Sc6Se8Ti in Fm-3m / HSE06 hybrid DFT / calculated band gap: 0.00 eV